First-principles data

compound  symmetry  theory  mean distance from Cu to its 12 nearest neighbours [Å]
RhCoCuNi  Pmm2, No. 25  PBE  2.583